| Crystal | Space group | Method | Highest pure quadrupole resonance frequency of bismuth-209 [MHz] |
|---|---|---|---|
| Bi5K11O12 | Cm, #8 | r²SCAN+rVV10 | 249.3 |